ZrWC (P3m1), neutral Zr-on-W antisite, 27-atom cell; DFT (r2SCAN); mean outward shift of the defect site's first shell of neighbours: 0.069 Å; largest shift of a host atom: 0.069 Å